DFT results

NaBaAgSnS4 (space group I-4)
functional: PBEsol
hole effective mass (harmonic mean over directions): 1.042 m_e
arithmetic mean of the Voigt and Reuss shear moduli: 14.51 GPa
E_Hill: 38.88 GPa
C11: 75.86 GPa
C12: 37.62 GPa